First-principles data

BaTeF₆ in P2₁/c, no. 14 / HSE06 hybrid DFT / calculated minimum vertical gap between the valence and conduction bands: 6.57 eV